Calculated properties

germanium-doped P6₃mc InN with 2.78% substitution on the indium sublattice (8.9×10²⁰ dopant atoms/cm³), neutral dopants arranged periodically, fixed undoped r2SCAN cell, without spin-orbit interaction / DFT (r2SCAN) (remark: not checked against measurements) / Fermi level above the conduction band edge (undoped host with as many electrons in jellium) 1.585 eV
thermal atomic layer deposition of Ru on Ru(0001) using Ru3(CO)12 and 1,3-cyclohexadiene, doses: 10 Pa for 2 s then 100 Pa for 10 s, with 5 s purges, chd: 1,3-cyclohexadiene / a mean-field microkinetic model on optB88-vdW//rev-vdW-DF2 (worse than guessing on published processes) (remark: this model missed its lab check; the model has no sink for the precursor's carbon, so any that stays limits growth; unlimited, CVD-like growth from an endless supply of gas, with solid C favoured) / net Ru growth per cycle (100 °C) 0.41 atoms/nm² / net Ru growth per cycle (400 °C) 520 atoms/nm²
Si (Fd-3m), mode I cleavage on (310), cleaved through an atomic plane, its atoms divided between the two surfaces / DFT (r2SCAN) (remark: this cut was chosen for its relaxed work, and a flat one may break fewer bonds) / traction (at a rigid opening of 0.15 Å) 12.4 GPa / traction (at a rigid opening of 0.3 Å) 21.6 GPa / traction (at a rigid opening of 0.45 Å) 27.9 GPa / traction (at a rigid opening of 0.6 Å) 31.7 GPa / traction (at a rigid opening of 0.76 Å) 33.2 GPa / traction (at a rigid opening of 0.8 Å) 33.2 GPa
amorphous In-Zn mixed oxide with a molar In-to-Zn ratio of 1:5, O atom (bonded to 4 Zn at 1.93 to 2.03 Å), non-defective cell, melt-quench realization 6 / HSE06 on r2SCAN geometries (remark: such values missed their lab check; a learned potential made the glass) / quadrupole coupling C_Q of ¹⁷O 3.26 MHz
InN (P63mc), wurtzite, uniaxial tension along [2-1-10], all other stress components relaxed / DFT (r2SCAN) / transverse strain (perpendicular to the load and to [0001], at 15% tensile strain) -6.8 % / transverse strain (perpendicular to the load and to [0001], at 17.5% tensile strain) -8.2 % / transverse strain (perpendicular to the load and to [0001], at 18.7% tensile strain) -9.2 % / transverse strain (perpendicular to the load and to [0001], at 20% tensile strain) -10.4 %
alpha-Al2O3, interstitial hydrogen adjacent to a gallium-for-aluminum substitution, μ_tot(q = -2) = 1 μB, μ_tot(q = -3) = 0 μB, q = -3 in a metastable atomic configuration / hybrid DFT (HSE06) (remark: the pair isn't bound at some charges; such values missed their lab check) / relaxation energy (charge -2, from the geometry of charge -3) 1.48 eV / Huang Rhys factor (charge -2, from the geometry of charge -3) 22 / effective phonon energy (charge -2, along the -2/-3 configuration coordinate) 59 meV / relaxation energy (charge -3, from the geometry of charge -2) 1.30 eV / Huang Rhys factor (charge -3, from the geometry of charge -2) 20 / effective phonon energy (charge -3, along the -2/-3 configuration coordinate) 57 meV
B diffusion into the Al-terminated RuAl(100) surface, 1.4 × 10¹⁴ B atoms/cm², from the preferred adsorption site to the preferred site up to 2.15 Å below the surface / r2SCAN+rVV10 on rescaled rev-vdW-DF2 geometries (remark: not checked against measurements; not the effective barrier, as the route passes a lower minimum that would trap the atom) / energy of the saddle point relative to the starting site (without zero-point energy) 0.81 eV
Ge(001) with an overlayer of GeO2, Ge atom (bonded to 3 Ge at 2.49 to 2.50 Å; 3.9 Å from the defect's centre; 0.6 Å into the Ge from the interface) at interstitial H (charge -1; 2.6 Å into the amorphous GeO2 from the interface) in a stack / r2SCAN ΔSCF on HSE06 geometries (remark: atoms' shifts narrowly missed their lab check; one small model of the interface; atoms move off their sites; the H stays a proton, with its electrons on the stack's own atoms) / core-level Ge 2p binding-energy shift (relative to the mean line inside the Ge without the defect) -1.05 eV
amorphous In-Ga-Zn-O (In:Ga:Zn = 5:1:3), 13 non-hydroxyl O atoms (those within 4 Å of the defect) at interstitial H (charge +1; as a hydroxyl; nearest metals Zn at 2.4 Å, Zn at 2.5 Å, Zn at 2.5 Å, In at 2.6 Å and In at 2.7 Å) / DFT (r2SCAN) (remark: not checked against measurements; a learned potential made the glass; the structure isn't a minimum in HSE06; includes a lasting rearrangement of the glass; without the cell's charged background, about 0.2 eV higher per unit of positive charge) / mean initial-state O 1s binding-energy shift (relative to the same atoms without the defect) -0.02 eV
shorted capacitor of polar (Pca21) Hf0.5Zr0.5O2 (001) on Ti-ended TiN(111) and under Nb-ended NbN(111), 8 cation planes thick, ordered alloy, rock-salt TiN and rock-salt NbN strained to fit the film, abrupt single-domain model, polarization counted from cubic fluorite, polarized toward the top interface, at the interface that the polarization points away from / r2SCAN+rVV10 (remark: not checked against measurements; an electrode reconstructed) / distance from the film's outermost cations to the electrode's first plane 2.77 Å / buckling of the electrode's first plane 0.16 Å / Bader charge of the nearer half of the electrode 6.03 e/nm² / mean Bader charge of the film's outermost O -1.40 e / greatest height of the film's O beyond its outermost cations 1.67 Å
F-43m phase of BP with C-for-P substitution at 3.12% of the P positions (doping level 1.3×10²¹ cm⁻³), neutral dopants arranged periodically, fixed undoped r2SCAN cell, without spin-orbit interaction / TASK on r2SCAN geometries (remark: the same calculation in HSE06 missed its lab check) / calculated change in the band gap on doping (between the host-like band edges) -0.005 eV
CH2OH on Ir(111) precovered with C5HF6O2 (hfac) at 1.9 per nm², 1.61 nm² cell, hfac: hexafluoroacetylacetonate / rev-vdW-DF2 (remark: this method missed its lab check on clean surfaces; the clean surface's cell may differ in width) / change in adsorption energy from the clean surface (positive if weaker) 0.02 eV
4H-CSi, interstitial oxygen adjacent to a magnesium-for-silicon substitution, 4H polytype, charge +1, spin 1/2, on the quasi-cubic site of Si, about C1 symmetry, nucleus: Si with 4 C at 1.86 to 1.88 Å, 1.86 Å from the atom with the most spin, the higher in isotropic coupling's size of 2 such / DD-PBE0 on HSE06 geometries (remark: the isotropic part lacks core polarization) / isotropic ²⁹Si hyperfine coupling a 25.6 MHz / axial ²⁹Si hyperfine coupling b (A∥ = a + 2b) 0.56 MHz
gas-phase ligand exchange MnCp2 + AlH3 → MnHCp + AlH2Cp / ωB97X-D3(BJ) (remark: a ground state's spin is unsure) / reaction entropy at 298 K and 1 bar 18.2 J/(mol K) / zero-point contribution to the reaction enthalpy 3.9 kJ/mol
cleavage of the Si–Si bond in the Si cluster model SiF3-SiH2F by aqueous OH⁻, explicit solvation by 3 further H2O, 1 mol dm⁻³ etchant, by an associative mechanism / DLPNO-CCSD(T)/CBS//B3LYP-D4 plus ωB97M-V/SMD solvation (remark: this method missed its lab check; no saddle was found, so a constrained structure stands in for it) / Gibbs energy of the first transition state relative to the separated reactants (Si-O forms, 25 °C) 32.2 kJ/mol
O diffusion along the coincident-site Ru(0001)/TiN(111) heterointerface (N-terminated TiN), 16:13 surface unit cells, twist angle 13.9°, in-plane strain in TiN of 0.3% and 0.3% / RPBE (remark: the same calculation in r2SCAN missed its lab check; an idealized interface; some host atoms leave their sites in the lowest form) / energy of the interstitial O above the most stable state of O there 0.80 eV